Simulation summary

Compound; Space group; System; Method; Result
Ag4Al; R-3m; In substituting for Ag (next to 9 Ag and 3 Al), 3.57% In; r²SCAN+D3(BJ); D(E) averaged from about 0.4 eV below to about 0.4 eV above EF 0.273 states/eV per atom
α-cristobalite-like CO₂; -; (100) slab, 4.0 Å thin film; HSE06@PBE; calculated smallest direct gap 6.922 eV
Nb₃TaN₄; #25; neutral missing Ta atom, 32-atom supercell; r²SCAN; "mean outward relaxation of the nearest neighbours around the defect 0.095 Å; largest atomic shift in the host crystal 0.130 Å"
TiSi; #65; (010) slab, 4.1 Å thin film; LDA (VWN); D(E) averaged from about 0.2 eV below to about 0.2 eV above EF 0.540 states/eV per atom
C49 ZrSi₂; -; (001) slab, 9.1 Å thin film; PBEsol; E_surf 1.7 J m⁻²
Sn2SSe; Pmc21; sheet, 1 layer; LDA; electron affinity χ 3.6 eV
HgCdTe₂; #156; (112̄0) slab, 6.9 Å thin film; PBE+D3; calculated smallest direct gap 1.421 eV
Li₃PS₄; #121; -; PBE+D4; V/N 19 A^3/atom
TaTi2Si3C6; P3m1; Sc substituting for Ti (site 2 of 2), 1 in 6; PBEsol; "a-axis length 3.194 Å; c-axis lattice parameter 16.12 Å; average distance from the dopant site to its 4 nearest neighbors 2.150 Å; relative change in mean atomic volume 1.131 %"
HgCd₃Te₄; #215; -; Stillinger-Weber (force field); compression modulus 43 GPa
Sn₂Si₄C₅Ge; #8; -; PBE; D(E) averaged from about 0.4 eV below to about 0.4 eV above EF 0.061 states/eV per atom
MoWN₂; #194; P on the N site, 1 out of 16; PBEsol; energy of substitution 2.1 eV